Ti4MoAl3 (P4/mmm), Hg substituting for Al (site 2 of 3), 1 in 12 by HSE06 hybrid DFT (remark: doubtful: it relaxed to a cell whose proportions differ from the given one's by over 8%) → N(E) within ~0.4 eV of EF 0.594 states/eV per atom
Ti5Si2N3 (Immm, no. 71) by WC → N(E) within ~0.4 eV of EF 0.648 states/eV per atom
La2IrRu2Ni (C2/m, no. 12) by N12 → N(E) within ~0.4 eV of EF 0.876 states/eV per atom, energy of mixing ΔE_mix (reference states: La2Ru3Ni and La2Ir3Ni, both in space group R-3m) -2.699 meV per atom
Ir4InSe8 (I-4m2, no. 119), neutral indium self-interstitial (In_i), 26-atom cell by DFT (PBEsol) → N(E) within ~0.4 eV of EF 0.164 states/eV per atom
HfZr4TiN6 (P3m1, no. 156) by HSE06 hybrid DFT → N(E) within ~0.4 eV of EF 0.286 states/eV per atom
Ba2IrO4 (I4/mmm) by DFT-LDA → N(E) within ~0.4 eV of EF 0.497 states/eV per atom
Sr3CaRh8 (Cm, no. 8), neutral strontium vacancy defect (Vac_Sr) (next to 12 Rh and 4 Sr), 36-atom cell by DFT (PBEsol) (remark: doubtful: the average over energy may be far from the value at the Fermi level itself, and can even change the other way) → N(E) within ~0.4 eV of EF 1.247 states/eV per atom
full-Heusler NbNi2Sn, neutral tin on the niobium site (Sn_Nb), 32-atom cell by r2SCAN meta-GGA (remark: doubtful) → N(E) within ~0.4 eV of EF 0.549 states/eV per atom
Hf3TiPt18In2 (I4mm, no. 107) by DFT (PBEsol) → N(E) within ~0.4 eV of EF 0.396 states/eV per atom, energy of mixing ΔE_mix (reference states: Ti2Pt9In and Hf2Pt9In, both in space group P4/mmm) 2.887 meV per atom
La2Ta4SiGe3C2 (I4mm, no. 107) by r2SCAN meta-GGA → N(E) within ~0.4 eV of EF 0.510 states/eV per atom, energy of mixing ΔE_mix (reference states: LaTa2Si2C and LaTa2Ge2C, both in space group P4/mmm) -1.321 meV per atom
antiperovskite Co3PdN, neutral palladium vacancy defect (Vac_Pd), 40-atom cell by HSE06 hybrid DFT → N(E) within ~0.4 eV of EF 0.167 states/eV per atom, spin polarisation in the vicinity of the Fermi level -68.66 %, net spin magnetic moment per cell 47.88 μB, maximum local spin moment 2.025 μB
SrNi6P2 (P4/mmm, no. 123) by DFT (PBEsol) → N(E) within ~0.4 eV of EF 1.144 states/eV per atom, spin polarisation in the vicinity of the Fermi level -4.57 %, maximum local spin moment 0.122 μB
Mg3Zn2 (C2/m), Cu substituting for Zn, 1 in 12 by HSE06 hybrid DFT → N(E) within ~0.4 eV of EF 0.269 states/eV per atom
V5MnSi2 (P-4m2), neutral V-on-Mn antisite, 32-atom cell by HSEsol → N(E) within ~0.4 eV of EF 0.639 states/eV per atom
TiTaNb2N4 (P4mm) by v2-sregTM → N(E) within ~0.4 eV of EF 0.434 states/eV per atom
MgLa3Bi5 (P63/mcm), Cd substituting for Mg, 1 in 4 by DFT (PBEsol) → N(E) within ~0.4 eV of EF 0.574 states/eV per atom
Li3SrTa4O12 (Im-3, no. 204), gold at the lithium position (Au_Li), 1 in 6 by HSE06 hybrid DFT → N(E) within ~0.4 eV of EF 0.127 states/eV per atom
BaMg6Ga4 (P-6m2, no. 187), neutral magnesium on the gallium site (Mg_Ga) (9-fold site), 33-atom cell by HSE12s → N(E) within ~0.4 eV of EF 0.297 states/eV per atom
In3B3P5As (P3m1), Ge substituting for In (site 2 of 3), 1 in 9 by TM → N(E) within ~0.4 eV of EF 0.203 states/eV per atom
AuInSn (F-43m, no. 216), neutral indium on the gold site (In_Au), 24-atom cell by TM (remark: doubtful) → N(E) within ~0.4 eV of EF 0.378 states/eV per atom
Cu3SbS4 (Pmn21, no. 31), niobium at the antimony position (Nb_Sb), 1 in 4 by DFT (PBEsol) → N(E) within ~0.4 eV of EF 0.256 states/eV per atom
WGe2 (I4/mmm, no. 139), palladium at the tungsten position (Pd_W), 1 in 9 by SCAN+rVV10 → N(E) within ~0.4 eV of EF 0.254 states/eV per atom
ScZn2 (P6/mmm) by DFT-LDA → N(E) within ~0.4 eV of EF 0.681 states/eV per atom
NbIr (P4/mmm), Mn substituting for Nb, 1 in 16 by r2SCAN meta-GGA → N(E) within ~0.4 eV of EF 0.701 states/eV per atom
MAX-phase Cr2AlC, rhenium at the aluminum position (Re_Al), 1 in 8 by DFT (PBEsol) → N(E) within ~0.4 eV of EF 0.858 states/eV per atom, spin polarisation in the vicinity of the Fermi level 0.67 %, net spin magnetic moment per cell 0.211 μB, maximum local spin moment 0.347 μB
Mg3RuO6 (R-3, no. 148), manganese at the ruthenium position (Mn_Ru) (site 2 of 2), 1 in 4 by r2SCAN+rVV10 → N(E) within ~0.4 eV of EF 0.337 states/eV per atom, spin polarisation in the vicinity of the Fermi level 83.35 %, net spin magnetic moment per cell 7.001 μB, maximum local spin moment 2.507 μB
TiNbRu6 (P4/mmm, no. 123), neutral titanium on the ruthenium site (Ti_Ru) (next to 8 Ru and 4 Ti), 32-atom cell by r2SCAN+SOC → N(E) within ~0.4 eV of EF 1.083 states/eV per atom
TaWMo2Co12 (P-6m2, no. 187) by DFT (PBEsol) → N(E) within ~0.4 eV of EF 0.899 states/eV per atom, spin polarisation in the vicinity of the Fermi level -1.99 %, maximum local spin moment 0.226 μB
HfNb3WC5 (R3m, no. 160) by r2SCAN-L → N(E) within ~0.4 eV of EF 0.335 states/eV per atom
MnP-type PdSi, platinum at the palladium position (Pt_Pd), 1 in 16 by HISS → N(E) within ~0.4 eV of EF 0.210 states/eV per atom
Rb2NbF6 (P-3m1, no. 164), oxygen at the fluorine position (O_F), 5.56% O by r2SCAN meta-GGA (remark: doubtful: the cells may differ in a second way, such as a distortion that only some of them made, so their differences needn't come from the stated change) → N(E) within ~0.4 eV of EF 0.023 states/eV per atom
CuAlTiS4 (Imma, no. 74) by DFT (PBEsol) → N(E) within ~0.4 eV of EF 0.210 states/eV per atom